DFT results

formula, space group, system, functional, result
Cd2Be2Se3Te, Pmm2, -, PBE, computed energy gap 0.8 eV
SnHfSeS3, -, ultrathin sheet, SCAN, ionisation energy 6.4 eV